First-principles data

When scandium gallium aluminum oxide (Sc2GaAlO6) [R3, #146] (+3% (0001) biaxial strain) is calculated with GW (G₀W₀@PBE), the calculated direct band gap is 6.085 eV.

When InGa3Se4 [P3m1] is calculated with GW (G₀W₀@PBE), the calculated direct band gap is 1.475 eV.